First-principles data

crystal	system	theory	remark	intensity-weighted band centre (harmonic) [cm-1]
α-cristobalite SiO2(101) with 4.9 single silanols per nm²	band of the rock of CH3 bonded to N (mixed with the antisymmetric N-C stretch of CH3 bonded to N; the 3rd highest in wavenumber of 3 such; 6 modes per cell) at the reacting site after the step Mg-O-H* + Hf(NMe2)4 → Mg-O-Hf(NMe2)3* + HNMe2 (earlier: MgCp2 binds at O-H and loses Cp as CpH, then H2O replaces the grafted group's Cp with OH, releasing CpH), 1.6 nm² cell	rev-vdW-DF2	such values missed their lab check in r2SCAN+rVV10; the product may have lower forms	1043